Computed values

ZrNbV₄ intermetallic in #216, molybdenum incorporated on the vanadium sublattice, 1/16 substitution by vdW-DF-C09 (remark: doubtful: it includes the strain energy of another functional's geometry) => substitution energy -0.43 eV
Ag₂HgSiS₂Se₂ in #42, arsenic incorporated on the sulfur sublattice, 1/8 substitution by r2SCAN meta-GGA => substitution energy 1.41 eV
triclinic BiNbO₄, antimony incorporated on the bismuth sublattice (6-fold site), 1/4 substitution by HSE06 hybrid DFT => substitution energy 0.05 eV
MgTi intermetallic in #129, manganese incorporated on the magnesium sublattice, 1/18 substitution by HSE06 hybrid DFT (remark: doubtful: it includes the strain energy of another functional's geometry) => substitution energy -0.14 eV
CaWO₄ (calcium tungsten oxide) in #88, bismuth incorporated on the calcium sublattice, 1/8 substitution by r2SCAN meta-GGA => substitution energy 7.06 eV
CuGeO₃, lithium incorporated on the copper sublattice in a sheet, 1/6 substitution by r2SCAN meta-GGA => substitution energy -1.84 eV
Zr₃AlC (zirconium aluminum carbide) in #63, hafnium incorporated on the zirconium sublattice (15-fold site), 1/18 substitution by HSE06 hybrid DFT => substitution energy 0.05 eV
Sr₂GeS₄ in #11, lutetium incorporated on the strontium sublattice (site 2 of 2), 1/8 substitution by DFT (PBEsol) => substitution energy 1.59 eV
Sc₃InAl₃N₇ (scandium indium aluminum nitride) in #8, lead incorporated on the scandium sublattice (site 3 of 3), 1/9 substitution by MACE-MPA-0 (machine-learned potential) => substitution energy 6.65 eV
B2 FeSi, arsenic incorporated on the silicon sublattice, 1/16 substitution by r2SCAN+SOC => substitution energy 2.53 eV
MgZr₁₂Al₃ intermetallic in #123, germanium incorporated on the aluminum sublattice (site 1 of 2), 1/6 substitution by r2SCAN+rVV10 => substitution energy -0.32 eV
Pt₃S₂Se₂Te₂ in #156, nitrogen incorporated on the selenium sublattice (site 1 of 2), 1/8 substitution by r2SCAN+D3(BJ) => substitution energy 3.52 eV
Pt₂Cu₅Zn intermetallic in #55, gallium incorporated on the copper sublattice (site 3 of 3), 1/20 substitution by PET-OMat-S (machine-learned potential) => substitution energy -0.75 eV
delafossite CuAlO2 in R-3m, Ga substituting for Al, 1 in 7 by DFT (PBEsol) => substitution energy 3.04 eV
Cd2SSe in Pm, In substituting for Cd (site 1 of 6), 1 in 12 by DFT (PBEsol) => substitution energy 0.73 eV
delta-AuSn in P63/mmc, Ta substituting for Sn, 1 in 16 by HSE06 hybrid DFT (remark: doubtful) => substitution energy 2.58 eV
WB (tungsten boride) in #15, fluorine incorporated on the boron sublattice, 1/14 substitution by DFT (PBEsol) => substitution energy 1.93 eV
Ti2Pt3Ni3 in Pmmm, Mn substituting for Ti, 1 in 8 by r2SCAN meta-GGA => substitution energy 0.95 eV
Ta₅C₂N₃ in #8, zirconium incorporated on the tantalum sublattice (site 5 of 5), 1/15 substitution by DFT (PBEsol) => substitution energy 0.32 eV
Ca₂Mg₉La intermetallic in #12, copper incorporated on the magnesium sublattice (site 3 of 3), 1/27 substitution by MACE-MPA-0 (machine-learned potential) => substitution energy 0.10 eV
In₃GaSe₄ (indium gallium selenide) in #25, mercury incorporated on the gallium sublattice, 1/4 substitution by rev-vdW-DF2 (remark: doubtful) => substitution energy 1.17 eV
Y3RhSi3 in P-1, Ge substituting for Si (next to 1 Rh, 1 Si and 7 Y), 1 in 12 by HSE06 hybrid DFT => substitution energy -0.15 eV
chalcopyrite MgGeP₂, palladium incorporated on the germanium sublattice, 1/10 substitution by PET-OMat-S (machine-learned potential) => substitution energy 1.52 eV
ilmenite-type ZnGeO3 in R-3, Co substituting for Ge, 1 in 8 by r2SCAN meta-GGA => substitution energy 3.38 eV